## Cu₃Ni₂Mg [R3̄m, rhombohedral], (0001) surface, d_slab = 6.3 Å
HSE06 results
work function φ: 4.18 eV